{"formula": "rhombohedral Ti2CO", "sg": "#166", "xc": "MACE-MPA-0 (machine-learned potential)", "remark": "without LO-TO splitting", "maximum zone-center phonon frequency (no LO-TO splitting) [cm^-1]": 556}
{"formula": "NaCl-type ThS", "xc": "r²SCAN+SOC", "N(E) within ~0.2 eV of EF [states/eV per atom]": 0.621}
{"formula": "cubic V2HfSi", "sg": "#225", "xc": "DFT (PBEsol)", "remark": "doubtful: the average over energy may be far from the value at the Fermi level itself, and can even change the other way", "N(E) within ~0.4 eV of EF [states/eV per atom]": 1.140}
{"formula": "LiCoAs", "sg": "P4/nmm", "case": "neutral Li vacancy, 24-atom cell, from the pure elements", "xc": "SevenNet-l3i5 (machine-learned potential)", "E_form [eV]": 1.1}
{"formula": "trigonal InBN2", "sg": "#156", "xc": "DFT (PBEsol)", "maximum phonon frequency at Γ (simulation cell) [cm^-1]": 1136}
{"formula": "orthorhombic PbF2", "case": "(010) face, 3.9-Å-thick slab", "xc": "DFT (PBEsol)", "γ_surf [J/m2]": 0.2}
{"formula": "trigonal SnSi5", "sg": "#156", "case": "(11-20) face, film thickness: 8.0 Å, termination: H", "xc": "PBE0", "IP [eV]": 5.4}
{"formula": "1T-HfSe2", "case": "atomically thin sheet, thickness 1 layer", "expt.": "bulk HfSe2 (CdI2 type, P-3m1): band gap = 1.13 eV (indirect, optical absorption)", "xc": "DFT (LDA)", "computed band gap Eg [eV]": 0.5}
{"formula": "rhombohedral InAl4N5", "sg": "#166", "case": "neutral native N interstitial, 40-atom simulation cell", "xc": "DFT (PBEsol)", "total spin magnetic moment of the cell [μ_B]": 1, "max. atomic spin moment ms [μ_B]": 0.214}
{"formula": "stannite-type Cu2ZnSnSe4", "case": "Bi at the Sn position, sublattice concentration 1/4", "xc": "DFT (PBE)", "lattice constant a [angstrom]": 5.798, "c-axis length [angstrom]": 11.55, "average bond length at the dopant site (4 nearest neighbors) [angstrom]": 2.787, "ΔV_atom/V_atom [%]": 1.083}
{"formula": "Heusler NbRu2Al", "case": "Pb at the Al position, sublattice concentration 1/8", "xc": "SCAN", "N(E) within ~0.4 eV of EF [states/eV per atom]": 0.402}
{"formula": "alpha′-Ga2S3", "sg": "#9", "case": "(010) face, 9.8-Å-thick slab", "xc": "DFT (PBE)", "γ_surf [J/m2]": 0.4}
{"formula": "triclinic SiSSe", "sg": "#1", "xc": "MACE-MPA-0 (machine-learned potential)", "volume per atom [Å^3/atom]": 25}
{"formula": "Ta3Mo3Al2C4", "sg": "P3m1", "xc": "MACE-MPA-0 (machine-learned potential)", "Hill shear modulus [GPa]": 123.0, "Hill-averaged Young's modulus [GPa]": 306.3, "elastic stiffness coefficient c11 [GPa]": 432.7, "elastic stiffness coefficient c12 [GPa]": 152.1, "elastic stiffness coefficient c13 [GPa]": 128.4, "elastic stiffness coefficient c33 [GPa]": 224.5}
{"formula": "AlN", "sg": "F-43m", "expt.": "AlN (hexagonal, P63mc): formation enthalpy = -318.6 kJ/mol", "xc": "DFT (PBE)", "remark": "doubtful: it includes the strain energy of another functional's geometry", "formation energy per atom [eV per atom]": -1.4}
{"formula": "VWSi4", "sg": "Cmmm", "case": "(010) surface, 11.7 Å film", "xc": "PBE+rVV10L", "remark": "doubtful: it includes the strain energy of another functional's geometry", "γ_surf [J/m2]": 2.6}